Calculated properties

* amorphous InGaZnO4 of low density (4.75 g/cm³), In atom (bonded to 5 O; 3.77 Å from the defect) at an O vacancy holding one H (charge +1; as H on metal; the missing O was bonded to 1 In and 3 Zn; nearest metals Zn at 1.9 Å, In at 1.9 Å, Zn at 2.0 Å, Zn at 3.1 Å and Zn at 3.2 Å): DFT (r2SCAN) (remark: such values missed their lab check, which had only other elements; a learned potential made the glass) quadrupole coupling C_Q of ¹¹⁵In -92 MHz, field-gradient asymmetry η 0.54